Calculated properties

Al4 Bi1 In1 Sb4 [Cm]; HSE06; avg. NN distance at the Bi site (4 neighbors) 2.742 Å
CsRbBi2F8 [C2]; PBEsol; avg. NN distance at the Bi site (4 neighbors) 2.327 Å
Be2 Bi3 P1 Si2 [C2]; HSE06; avg. NN distance at the Bi site (4 neighbors) 2.594 Å
In2GaAs2Bi [Cm]; r2SCAN; avg. NN distance at the Bi site (4 neighbors) 2.833 Å